Calculated properties

Calculations on Mo at a Σ = 13 (31-40)[0001] symmetric tilt GB in hexagonal close-packed Ru (substitutional at a Ru site 0.9 Å from the GB plane, one solute per 0.83 nm²) with r2SCAN (remark: this method missed its lab check) yield an energy change on moving the solute from a substitutional site in bulk Ru to the segregation site of -0.16 eV. Calculations on Co at the Ru/TiN coincidence phase boundary, (0001) plane of Ru against the N-terminated (111) plane of TiN (solute coverage 1 atom per 1.01 nm², 16:13 coincidence cell, 13.9° rotation, TiN strained 0.3% and 0.3%) with RPBE (remark: not checked against measurements; an idealized interface, with no sites tried inside the TiN) yield a segregation energy at the most stable site, relative to a substitutional site in bulk Ru (negative = favorable segregation) of -0.31 eV. Calculations on interfacial Cu in the Ru(0001)/β-Si3N4(0001) coincidence-lattice supercell (solute coverage 1 atom per 1.58 nm², 25:3 coincidence cell, 30° rotation, Si3N4 strained 2.6% and 2.6%) with RPBE (remark: not checked against measurements; an idealized interface, with no sites tried inside the Si3N4) yield a segregation energy at the most stable site, relative to a substitutional site in bulk Ru (negative = favorable segregation) of -0.94 eV.